Computed values

Q: What does r²SCAN give for a N interstitial (N_{i}) in ZrNbNi6 (P4/mmm, No. 123) (remark: with one Ni atom pushed out of its site)?
A: The binding energy of one added N atom is 1.04 eV and the volume that one added N atom takes up is 10.9 Å³.

Task: estimate the r²SCAN result for Ta8Ir(01-12) surface (R-3, No. 148).
Answer: surface energy 2.97 J/m2

Q: What does r²SCAN give for Ti3Ir3Al2 (P4/mmm)?
A: The bulk modulus is 183 GPa.

Q: What does r²SCAN+rVV10 give for In2CrTe4 (P-3m1, No. 164)?
A: The volume is 32.9 Å³/atom.

Task: estimate the r²SCAN with spin-orbit coupling, by independent particles and with the shift to HSE06's gap, at long wavelengths result for BiVO4 (Pbcn) (gap: HSE06, wavelength: 589, thickness: 500).
Answer: long-wave refractive index by independent particles with spin-orbit coupling 2.40 and long-wave birefringence by independent particles with spin-orbit coupling 0.055

Task: estimate the r²SCAN result for CoAl5 (I4/mcm, No. 140).
Answer: energy of the cheapest swap of two unlike atoms 2.25 eV

Q: What does r²SCAN give for Fe5Ni3 (P4/mmm, No. 123)?
A: The mean surface energy of the equilibrium shape is 2.449 J/m², the share of the equilibrium shape on its main form of face is 42 %, the flatness of the equilibrium shape is 1, the elongation of the equilibrium shape is 1, the sphericity of the equilibrium shape is 0.95 and the formation energy of a 5 nm particle is 0.155 eV per atom.

Task: estimate the r²SCAN result for Na3Mn2SbO6 (C2/m, No. 12).
Answer: formation energy -1.88 eV/atom

Q: What does r²SCAN give for Y3GeO7 (C2221, No. 20)?
A: The bulk modulus is 160 GPa.

Q: What does r²SCAN give for TlCaHfF7 (Cmcm, No. 63)?
A: The adsorption energy of CO by the try's functional is -0.28 eV and the length of the adsorbed CO's bond is 1.124 Å.

Task: estimate the r²SCAN result for Er2Co2Sn(001) surface (Immm, No. 71) (remark: on (001), next to Er).
Answer: barrier to splitting gaseous H2 in r2SCAN 0.077 eV, barrier to splitting adsorbed H2 in r2SCAN 0.15 eV and transition-state energy for splitting H2 in r2SCAN 0.08 eV

Task: estimate the PBEsol result for interstitial O in Sc2Rh6P (Fm-3m).
Answer: binding energy of one added O atom 1.01 eV, volume that one added O atom takes up 6.3 Å³ and change of the cell's net moment with one O atom added 0.00 μB

Q: What does r²SCAN give for orthorhombic Ag3Sn(001) surface?
A: The adsorption energy of whole CO2 in r2SCAN is -0.12 eV.

Q: What does r²SCAN+rVV10 give for double perovskite Cs2BiCuCl6?
A: The volume is 28.2 Å³/atom.

Q: What does a hydrogen-like model (on r²SCAN's band mass) give for Zn on Al's site in Ga7AlP8 (F-43m) (remark: a hydrogen-like estimate)?
A: The defect's acceptor level, above the valence-band top is 0.07 eV and the defect's deepest level, from the nearer band edge is 0.07 eV.

Q: What does r²SCAN give for Ni2Rh13 (P-1, No. 2)?
A: The calculated band gap is 0.00 eV.